{"compound": "AlN", "system": "sheet, +1.6% biaxial strain in its plane", "method": "HSE06", "calculated band gap Eg [eV]": 3.86}
{"compound": "GaTaGe2", "space_group": "P63mc", "method": "PBE", "calculated band gap Eg [eV]": 0.00}